Computed values

LDA against the same mixture relaxed again run on Zr3TiN4 in R-3m, compare: mixture finished: formation energy with respect to competing phases (LDA) = 39 meV/atom
LDA against the same mixture relaxed again run on V5P3N in P63/mcm, compare: mixture finished: formation energy with respect to competing phases (LDA) = 43 meV/atom
LDA against the same mixture relaxed again run on Zr6CoAl2 in P-62m, compare: mixture finished: formation energy with respect to competing phases (LDA) = -10 meV/atom
LDA against the same mixture relaxed again run on Y3HfIr4 in P4/mmm, compare: mixture finished: formation energy with respect to competing phases (LDA) = 4 meV/atom
LDA against the same mixture relaxed again run on Sc6Zr2O in No. 12, compare: mixture finished: formation energy with respect to competing phases (LDA) = 11 meV/atom
LDA against the same mixture relaxed again run on La2Pd2Ge in No. 15, compare: mixture finished: formation energy with respect to competing phases (LDA) = 28 meV/atom
LDA against the same mixture relaxed again run on TiCu2 in No. 63, compare: mixture finished: formation energy with respect to competing phases (LDA) = -5 meV/atom
LDA against the same mixture relaxed again run on Hf2GeN in No. 194, compare: mixture finished: formation energy with respect to competing phases (LDA) = 75 meV/atom
LDA against the same mixture relaxed again run on Ti2AsTe2 in No. 166, compare: mixture finished: formation energy with respect to competing phases (LDA) = -10 meV/atom
LDA against the same mixture relaxed again run on Sr2Ag6In in No. 164, compare: mixture finished: formation energy with respect to competing phases (LDA) = 41 meV/atom
LDA against the same mixture relaxed again run on TiGeSi in No. 63, compare: mixture finished: formation energy with respect to competing phases (LDA) = -29 meV/atom
LDA against the same mixture relaxed again run on LiSr2Zn in No. 38, compare: mixture finished: formation energy with respect to competing phases (LDA) = 57 meV/atom
LDA against the same mixture relaxed again run on Y2Ge in No. 189, compare: mixture finished: formation energy with respect to competing phases (LDA) = 80 meV/atom
LDA against the same mixture relaxed again run on Y8CN3 in No. 166, compare: mixture finished: formation energy with respect to competing phases (LDA) = 19 meV/atom
LDA against the same mixture relaxed again run on MoRhP in No. 62, compare: mixture finished: formation energy with respect to competing phases (LDA) = -22 meV/atom
LDA against the same mixture relaxed again run on Li3Ni4Ge2 in No. 164, compare: mixture finished: formation energy with respect to competing phases (LDA) = 11 meV/atom
LDA against the same mixture relaxed again run on NaTa3N5 in No. 63, compare: mixture finished: formation energy with respect to competing phases (LDA) = 23 meV/atom
LDA against the same mixture relaxed again run on Ti5Ge4 in No. 62, compare: mixture finished: formation energy with respect to competing phases (LDA) = -19 meV/atom
LDA against the same mixture relaxed again run on Ta3Cr3N in No. 227, compare: mixture finished: formation energy with respect to competing phases (LDA) = -55 meV/atom
LDA against the same mixture relaxed again run on Mg3PdCu in Cmcm, compare: mixture finished: formation energy with respect to competing phases (LDA) = 49 meV/atom
LDA against the same mixture relaxed again run on In2GeTe in No. 122, compare: mixture finished: formation energy with respect to competing phases (LDA) = 40 meV/atom
LDA against the same mixture relaxed again run on Zr3V3C in No. 227, compare: mixture finished: formation energy with respect to competing phases (LDA) = 82 meV/atom
LDA against the same mixture relaxed again run on MgPtSi in No. 62, compare: mixture finished: formation energy with respect to competing phases (LDA) = -21 meV/atom
LDA against the same mixture relaxed again run on YNi2Ge3 in No. 139, compare: mixture finished: formation energy with respect to competing phases (LDA) = -16 meV/atom